Crystal	Symmetry	Theory	Remark	Result
IrScH3	Cmcm, #63	r2SCAN	-	N(EF) with SOC 0.11 per eV per atom; E_coh with spin-orbit coupling 4.13 eV per atom
ZnNi4Ca2Sb3	P-4m2, #115	r2SCAN	-	N(EF) with SOC 0.50 per eV per atom
BaPdZrTe3	P21/m	r2SCAN+rVV10	-	N(EF) with SOC 0.12 per eV per atom
Pt3Na4	P6/mmm, #191	r2SCAN	-	N(EF) with SOC 0.34 per eV per atom; E_coh with spin-orbit coupling 3.06 eV per atom
Zn4AuPd2	I4/mmm, #139	r2SCAN	-	N(EF) with SOC 0.28 per eV per atom
Pt2MnSc	Pmmm, #47	r2SCAN	-	N(EF) with SOC 0.33 per eV per atom; E_coh with spin-orbit coupling 5.38 eV per atom
Nd2Tl	P63/mmc	r2SCAN	4f levels left out	N(EF) with SOC 0.83 per eV per atom
Pu3K3SbS8	R-3m, #166	r2SCAN+rVV10	-	N(EF) with SOC 0.71 per eV per atom
Rh2KSbAs	I4mm, #107	r2SCAN	-	N(EF) with SOC 0.31 per eV per atom
Sn3RuNb12	Pmmm, #47	r2SCAN	-	N(EF) with SOC 0.79 per eV per atom
AlRu3Ta2	P4/mmm, #123	r2SCAN	-	N(EF) with SOC 0.57 per eV per atom; E_coh with spin-orbit coupling 6.77 eV per atom
RuMn4Ta5	P4/mmm, #123	r2SCAN	-	N(EF) with SOC 0.26 per eV per atom; E_coh with spin-orbit coupling 5.86 eV per atom